Computed values

MgCu2-type Pt2Sr, (111) surface, outermost layer half a layer of Pt, subsurface Sr by DFT-r2SCAN -> mean in-plane tensile surface stress 2.6 N/m
Co2Pt (C2/m), (100) surface, ending in half a plane of Co over CoPt by DFT-r2SCAN -> mean in-plane tensile surface stress 1.3 N/m
AuGaZr (P-6m2, no. 187), (0001) surface, outermost layer half a layer of Zr, subsurface Au by DFT-r2SCAN -> mean in-plane tensile surface stress -2.3 N/m
La5O2NS4 (C2/m), (010) surface, ending in La5O2NS4 over La5O2NS4 by DFT-r2SCAN -> mean in-plane tensile surface stress 0.8 N/m
perovskite SrHfS3 (Pnma), (100) surface, ending in 2 S over Sr by DFT-r2SCAN -> mean in-plane tensile surface stress 0.6 N/m
Cs2MoS4 (Pnma, no. 62), (100) surface, outermost layer CsS, subsurface CsS2 by r2SCAN+rVV10 -> mean in-plane tensile surface stress 0.2 N/m
LiLaBi2 (P4/nmm), (102) surface, ending in LiLaBi over Bi by r2SCAN+rVV10 -> mean in-plane tensile surface stress 0.4 N/m
BaNi2Si2 (Cmcm, no. 63), (001) surface, outermost layer half a layer of Ba, subsurface Si by DFT-r2SCAN -> mean in-plane tensile surface stress 0.3 N/m
BaHfTe3 (Pnma, no. 62), (101) surface, outermost layer half a layer of Te, subsurface Ba by r2SCAN+rVV10 -> mean in-plane tensile surface stress 0.4 N/m
La2S2Te (P-3m1, no. 164), (01-11) surface, outermost layer S, subsurface La by r2SCAN+rVV10 -> mean in-plane tensile surface stress 1.3 N/m
Pt4Si2Sr3 (C2/m, no. 12), (100) surface, outermost layer half a layer of Sr, subsurface Sr and PtSi by DFT-r2SCAN -> mean in-plane tensile surface stress 0.5 N/m
AlAuSm (Pnma, no. 62), (101) surface, outermost layer Sm2Au, subsurface Al by DFT-r2SCAN -> mean in-plane tensile surface stress 0.5 N/m
delta-Al3Ni2 (P-3m1, no. 164), (0001) surface, outermost layer Al, subsurface Ni by DFT-r2SCAN -> mean in-plane tensile surface stress 2.4 N/m
rocksalt ErP, (110) surface, outermost layer half a layer of ErP, subsurface ErP by DFT-r2SCAN -> mean in-plane tensile surface stress 0.6 N/m
As2CuDy (P4/nmm, no. 129), (100) surface, outermost layer As2CuDy, subsurface As2CuDy by DFT-r2SCAN -> mean in-plane tensile surface stress 0.1 N/m
Y5Ir2O12 (C2/m), (11-2) surface, ending in O over IrO4 by DFT-r2SCAN -> mean in-plane tensile surface stress 2.0 N/m
Al2ILa2 (P63/mmc, no. 194), (0001) surface, outermost layer half a layer of I, subsurface La by r2SCAN+rVV10 -> mean in-plane tensile surface stress 0.2 N/m
Zr2PdSb3 (P-4m2), (100) surface, ending in half a plane of ZrSb2 over ZrPdSb by DFT-r2SCAN -> mean in-plane tensile surface stress 1.4 N/m
Al8Si (I4/mmm, no. 139), (100) surface, outermost layer half a layer of Al2Si, subsurface 3 Al by DFT-r2SCAN -> mean in-plane tensile surface stress 0.8 N/m
tetragonal CaSi2, (101) surface, outermost layer Ca, subsurface Si by DFT-r2SCAN -> mean in-plane tensile surface stress 0.4 N/m
Ni4PdAlP (P4/mmm), (101) surface, ending in half a plane of Pd over Ni by DFT-r2SCAN -> mean in-plane tensile surface stress 1.7 N/m
Sc4AsSe4 (I4/m), (001) surface, ending in Sc4AsSe4 over Sc4AsSe4 by DFT-r2SCAN -> mean in-plane tensile surface stress 1.3 N/m
C12H8Cl2N4Ni (P21/c, no. 14), (001) surface, outermost layer N, subsurface C by r2SCAN+rVV10 -> mean in-plane tensile surface stress -0.1 N/m
NaAu(CN3S2)2·3H2O (P-1, no. 2), (100) surface, outermost layer HO (out of NSHO2), subsurface 2 H (out of N2H2), 2 N (out of N2H2), NSO (out of NSHO2) and N by r2SCAN+rVV10 -> mean in-plane tensile surface stress 0.0 N/m